Computed values

monoclinic ZrO₂ (P2₁/c), O vacancy defect adjacent to an O vacancy defect, charge +1, spin 1/2, on the O site with 4 Zr at a mean 2.21 Å and the O site with 3 Zr at a mean 2.09 Å, about C1 symmetry, nucleus: Zr with 6 O at 2.03 to 2.26 Å, with the most spin by hybrid DFT (HSE06) (remark: hardly checked against measurements for such a metal; the orbital term is left out, and may be large; the isotropic part lacks core polarization) → ⁹¹Zr anisotropic hyperfine coupling constant b (A∥ = a + 2b) -12.9 MHz